{"compound": "AlGaInP3", "space_group": "P3m1, no. 156", "system": "biaxially strained by +2% in the (0001) plane, cell otherwise fixed", "method": "HSE06@PBE", "calculated smallest direct gap [eV]": 1.724}
{"compound": "ordered Si0.5Sn0.5", "space_group": "P63mc, no. 186", "method": "GFN1-xTB (tight binding)", "average volume per atom [A^3/atom]": 27}